DFT results

* the aqueous cleavage of the Sn-O bond of Sn(CH3)(OH)2-OSn(OH)2CH3 (a cluster model of a tin-oxo resist) by two HF, 3 further explicit waters, etchant at 1 mol/L, its parts already together, a path on which the metal first binds the new group: ωB97M-V/SMD//B3LYP-D4 (remark: this method missed its lab check; the change with temperature is unreliable; the metal has fewer neighbors than in many solids, so may react far more easily than its film; the metal may hold too few waters; ωB97M-V's barriers on metals are below measured ones; forms with a further bridge, which can be much lower, were left out) Gibbs free energy of activation ΔG‡ at 80 °C for the greatest climb from the reactants or any previously reached minimum 34.6 kJ/mol, log10 of the pseudo-first-order Eyring rate constant per bond in s⁻¹ at 80 °C and 1 mol/L preassociated etchant 7.8
* the aqueous cleavage of the Si-N bond of Si(NH2)3-NH2 (a cluster model of silicon nitride) by water (helped by F⁻), 3 further explicit waters, etchant at 1 mol/L, associative path: ωB97M-V/SMD//B3LYP-D4 (remark: this method missed its lab check; the change with temperature is unreliable; ωB97M-V's Si-N barriers are far below those from measured etch rates) Gibbs free energy of activation ΔG‡ at 80 °C for the greatest climb from the reactants or any previously reached minimum 104.5 kJ/mol, common logarithm of the transition-state theory (TST) rate per bond per second in 1 molar etchant at 80 °C -2.6
* Si-Si bond cleavage in SiHF2-SiH3 (a cluster model of silicon) by HF in aqueous solution, 3 additional explicit H₂O, etchant at 1 mol L⁻¹, associative reaction path: ωB97M-V/SMD//B3LYP-D4 (remark: this method missed its lab check; the change with temperature is unreliable) Gibbs free energy of activation ΔG‡ at 80 °C for the greatest climb from the reactants or any previously reached minimum 84.4 kJ/mol, common logarithm of the transition-state theory (TST) rate per bond per second in 1 molar etchant at 80 °C 0.4
* hydrolytic Si–O cleavage facilitated by aqueous ethylenediamine in a Si(OSiH3)2(OH)-OSiH3 cluster representing SiO2, 3 additional explicit H₂O, etchant at 1 mol L⁻¹, associative reaction path: ωB97M-V/SMD//B3LYP-D4 (remark: this method missed its lab check; the change with temperature is unreliable) Gibbs free energy of activation ΔG‡ at 80 °C for the greatest climb from the reactants or any previously reached minimum 60.4 kJ/mol, common logarithm of the transition-state theory (TST) rate per bond per second in 1 molar etchant at 80 °C 3.9
* the aqueous cleavage of the Si-O bond of Si(OH)3-OB(OH)3⁻ (a cluster model of borosilicate glass) by HF with H3O⁺, 3 further explicit waters, etchant at 1 mol/L, its parts already together, associative path: ωB97M-V/SMD//B3LYP-D4 (remark: this method missed its lab check; the change with temperature is unreliable) Gibbs free energy of activation ΔG‡ at 80 °C for the greatest climb from the reactants or any previously reached minimum 51.3 kJ/mol, log10 of the pseudo-first-order Eyring rate constant per bond in s⁻¹ at 80 °C and 1 mol/L preassociated etchant 5.3
* hydrolysis of the Si–O bond in the SiO2 cluster model Si(OSiH3)2Cl-OSiH3 by H2O in aqueous solution, pure water, 3 explicit water molecules added, via the associative pathway: ωB97M-V/SMD//B3LYP-D4 (remark: this method missed its lab check; the change with temperature is unreliable) Gibbs free energy of activation ΔG‡ at 80 °C for the greatest climb from the reactants or any previously reached minimum 78.0 kJ/mol, log10 of the Eyring rate constant per bond (s⁻¹) in pure water at 80 °C 1.3, Gibbs free energy of activation ΔG‡ at 160 °C for the greatest climb from the reactants or any previously reached minimum 93.8 kJ/mol, log10 of the Eyring rate constant per bond (s⁻¹) in pure water at 160 °C 1.6
* reaction of the OH⁻ anion with GeF3–SiH3 (model compound for SiGe) that cleaves the Ge–Si linkage in water, 3 additional explicit H₂O, etchant at 1 mol L⁻¹, associative reaction path: ωB97M-V/SMD//B3LYP-D4 (remark: this method missed its lab check; the change with temperature is unreliable; ωB97M-V's barriers for Ge and SiGe are far above those from measured etch rates) Gibbs free energy of activation ΔG‡ at 80 °C for the greatest climb from the reactants or any previously reached minimum 155.2 kJ/mol, common logarithm of the transition-state theory (TST) rate per bond per second in 1 molar etchant at 80 °C -10.1
* aqueous cleavage of the As-O bond of As(OH)2-OAs(OH)2 (a cluster model of the native oxide of a III-V compound of As) by HF, 3 additional explicit water molecules, 1 M etchant, direct pathway without adduct formation: ωB97M-V/SMD//B3LYP-D4 (remark: this method missed its lab check; the change with temperature is unreliable) Gibbs free energy of activation ΔG‡ at 80 °C for the greatest climb from the reactants or any previously reached minimum 85.1 kJ/mol, common logarithm of the transition-state theory (TST) rate per bond per second in 1 molar etchant at 80 °C 0.3